DFT results

The etch step (*Si)(*SiH)2Si(OH) + HF(g) → (*Si)(*SiH)SiF(OH) + *SiH2 (HF breaking the Si-Si chain bond) on H/Si(110) at a coverage of one H on every top-layer Si atom (1.25 nm² cell) was studied in transition-state theory on HSE06-D3(BJ)//r2SCAN+rVV10 (remark: r2SCAN+rVV10 missed its lab check on barriers), where its log10(r/s⁻¹) for barrier crossing per vacant site from the gas at 1 Torr and 25 °C equals -23.7, its log10(r/s⁻¹) for barrier crossing per vacant site from the gas at 1 Torr and 250 °C equals -12.4, its log10(r/s⁻¹) for barrier crossing per vacant site from the gas at 1 Torr and 600 °C equals -6.3, its log10 of the rate constant in s⁻¹ for reaction from the adsorbed state at 25 °C equals -20.8, its log10 of the rate constant in s⁻¹ for reaction from the adsorbed state at 250 °C equals -6.8 and its log10 of the rate constant in s⁻¹ for reaction from the adsorbed state at 600 °C equals 0.7.
Within r2SCAN+rVV10//PBE0-D3(BJ), the gas-phase reaction Al(iPr-amd)(CH3)2 → Al(CH3)3 + CH3CH(CH3)NCNCH(CH3)CH3 (iPr-amd: N,N'-diisopropylacetamidinate) (remark: not checked against measurements) is found to have a heat of reaction, ΔH, at 298 K of 266.3 kJ mol⁻¹.
The reaction O-SiH2(NHtBu)* + H → O-SiH(NHtBu)* + H2 (hydrogen abstraction by a radical; following O-H* + SiH2(NHtBu)2 → O-SiH2(NHtBu)* + tBuNH2; the grafted Si is bonded to one O of the surface) on α-cristobalite SiO2(101) with a single-silanol surface concentration of 4.9 × 10¹⁴ cm⁻² (1.63 nm² cell) was studied in RPBE//r2SCAN+rVV10 (remark: not checked against measurements; no saddle was found), where its effective barrier with desorption included (largest climb from any state to a later one along the reaction path) equals 0.00 eV.
Within rev-vdW-DF2, HCl(ads) on Ti5Si3(0001) with Si/Ti termination (remark: this method missed its lab check; the program warned about an electronic state) is found to have an E_ads (negative if bound) of -0.48 eV.
Within r²SCAN, a Co_Sc substitutional defect at the Σ3 (112)[1-10] symmetric tilt GB in Al3Sc (L1_2) (substituting for Sc 0.4 Å from the boundary plane, one solute atom per 1.64 nm²) (remark: not checked against measurements; the solute relaxes over 1 Å off that site) is found to have an energy of the segregated solute minus that of the solute on a substitutional site in bulk Al3Sc of -0.76 eV.
CHC adsorbed on the (100) facet of RuAl with Al as the terminating layer was studied in rev-vdW-DF2, where its shortest C–Al bond length between adsorbate and surface equals 1.96 Å, its shortest C–Ru bond length between adsorbate and surface equals 2.28 Å, its d(C–C) in the adsorbate equals 1.38 Å and its r(C–H) within the adsorbate equals 1.10 Å.
the reaction Mo(N(CH3)2)2* → Mo(CH3NCH2)(N(CH3)2)* + H* on Mo(110) was studied in r2SCAN+rVV10//rev-vdW-DF2 (remark: this method puts whole depositions too far uphill), where its reaction energy relative to isolated adsorbed species, without coadsorbate interactions equals -0.88 eV.
Within r²SCAN, an O atom (bonded to 1 In and 2 Ga; 2.70 Å from the defect) at interstitial H (charge -1; as H on metal; nearest metals Ga at 1.8 Å, In at 1.9 Å, Ga at 2.7 Å, Zn at 3.0 Å and In at 3.1 Å) in InGaZnO4 (amorphous) (remark: such values missed their lab check; a learned potential made the glass; usually not the lowest form at this charge) is found to have a ¹⁷O quadrupolar coupling constant C_Q of 4.87 MHz and an asymmetry parameter of the nuclear quadrupole interaction of 0.57.
Fe (Im-3m) (in shear on (110) along [1-11], other stresses relaxed) was studied in GGA-PBEsol, where its stiffness of the softest long-wavelength acoustic mode at a shear strain of 17.5% equals 1.7 GPa.
Within r²SCAN, wz-GaN:Zn,Nb with 8.33% Zn and 4.17% Nb as percentages of all cation sites (stress-free, one quasi-random Ga42Zn4Nb2N48 cell) (remark: not checked against measurements) is found to have a thickness-mode electromechanical coupling coefficient kt² of 1.7 %.
Within PBEsol ΔSCF on HSE06 geometries, an N atom (bonded to 1 Si at 1.82 Å and 3 Ga at 1.94 to 1.95 Å; 0.7 Å into the Al0.25Ga0.75N from the interface at the N face (000-1) of Al0.25Ga0.75N) in a stack of SiO2 on polar Al0.25Ga0.75N surfaces (remark: atoms' shifts narrowly missed their lab check; one small model of the interface) is found to have a N 1s binding energy shift relative to the average inside the Al0.25Ga0.75N layer of 0.37 eV, a N 1s core-level shift in the initial-state approximation, referenced to the mean line inside the Al0.25Ga0.75N of 0.10 eV and a final-state part of the N 1s CLS (vs. Al0.25Ga0.75N interior mean) of 0.27 eV.
Within HISS, V_O with added H near the a-Al2O3/a-In3GaZn2O8 interface (0.6 Å into the amorphous In3GaZn2O8 from interface 2) (remark: one site in one model; a lower structure may be missing; the passivant doesn't stay bonded at the defect; not checked against measurements) is found to have a binding energy with respect to atomic H (positive = exothermic binding) at E_F = E_V of amorphous In3GaZn2O8 of 5.33 eV and an energy required to remove the H atom to a free atom, with the Fermi level at midgap of amorphous In3GaZn2O8 of 3.74 eV.
Within r2SCAN+rVV10, Hf0.5Zr0.5O2 in space group Pca2₁ (No. 29) ((111) film at -1% biaxial strain, one quasi-random Hf16Zr16O64 cell, uniform polarization reversal with oxygen crossing the cation planes, through Pbcm) is found to have a mean anion displacement relative to the cations of 0.673 Å and a mean effective charge of an anion over its switching displacement of -2.03 e.
Within scalar-relativistic r2SCAN, a single gas-phase pair of neutral Cs atoms (lowest electronic state found, spin-unrestricted) is found to have a ⟨S²⟩(R = 3.75 Å) of 0.17 and a ⟨S²⟩(R = 4 Å) of 0.20.
Within r2SCAN + T-matrix and Boltzmann transport, a fluorine-for-phosphorus substitution (FP) in indium phosphide (charge +2, F relaxed off the site, no free-carrier scattering, 1e20 defects/cm³) (remark: this method missed its lab check on dopants that give free carriers; the defect's scattering is probably a little low; rough, as a distortion around the defect is nearly unstable) is found to have a κ_ph at 300 K for a 20 nm phonon-boundary scattering length of 3.22 W/m-K, a κ_ph at 300 K for a 100 nm phonon-boundary scattering length of 5.50 W/m-K and a κ_ph at 300 K for a 1000 nm phonon-boundary scattering length of 7.92 W/m-K.
the gas-phase ligand-exchange TS for WCl6 + AlI3 → WCl5I + AlClI2 (singlet path) was studied in ωB97X-D3(BJ), where its abs(ν_imag) equals 57 cm^-1 and its Hirshfeld charge of the first reactant fragment equals 0.29 e.